DFT results

1. LiCaFeO3 (space group C2): PET-OMat-S (machine-learned potential) G_Hill 54.73 GPa, aggregate Young's modulus Y (VRH) 139.1 GPa, maximum zone-centre phonon frequency ω_max of the modelled cell 541.6 cm-1, ν_H 0.271, polycrystalline longitudinal sound velocity 6.903 km/s, isotropic aggregate V_S 3.869 km/s
2. Ti2SnPtS8 (space group P3m1), -1.6% biaxial strain in the (0001) plane: r2SCAN+rVV10 perpendicular strain ε_⊥ along the (0001) normal 1.342 %
3. BaSrTiSe4 (space group P21/m): DFT-r2SCAN mean atomic volume 31 Å³/atom
4. TaIrAgAl (space group F-43m): MACE-MPA-0 (machine-learned potential) formation energy per atom -0.2 eV per atom
5. GdCu2P2 (space group I4/mmm): PBEsol+SOC magnetic moment per atom 1.4 μ_B/atom
6. W2Ni2AgAu (space group Imma): DFT-r2SCAN density 15.01 g/cm³, average nearest-neighbor distance ⟨d_NN⟩ 2.623 angstrom, length of lattice vector a 3.838 angstrom, cell length b 3.848 angstrom, c lattice constant 23.66 angstrom, average Ni-site bond length (12 nearest neighbors) 2.676 angstrom
7. BaCu2Bi4 (space group Cmmm), biaxial ε_∥ = -0.8%, (010) plane: r2SCAN+D3(BJ) DOS within ~0.2 eV of E_F 0.437 states/eV per atom, strain energy E_s 1.198 meV atom⁻¹, average in-plane stress (tensile positive) -0.772 GPa
8. Al2PAs (space group P-4m2), in the unit cell of Ga2PAs: GW (G₀W₀@PBE) calculated smallest direct gap 2.090 eV